Computed values

At the PBEsol level, α-tin (-1% (001) biaxial strain) shows a Debye temperature ΘD from the average sound velocity of 199.6 K. Measurements on unstrained Sn (gray, Fd-3m) find a Debye temperature of 210 K (calorimetric, low-temperature limit). At the PBEsol level, orthorhombic Ti2NbTaN4 in Cmmm shows a Debye temperature ΘD from the average sound velocity of 700.0 K. At the PBEsol level, epsilon-zirconium dihydride in I4/mmm shows a Debye temperature ΘD from the average sound velocity of 398.7 K. At the PBEsol level, NiAs-type titanium arsenide shows a Debye temperature ΘD from the average sound velocity of 439.8 K.